Simulation summary

RPBE run on CsCl-type NiAl Σ9 (221)[1-10] symmetric tilt grain boundary with interstitial O, solute coverage of 1.35 nm⁻² (remark: not checked against measurements; a lower structure may exist) finished: segregation energy from the same sort of site in bulk NiAl (negative if bound) (most stable site) = -1.77 eV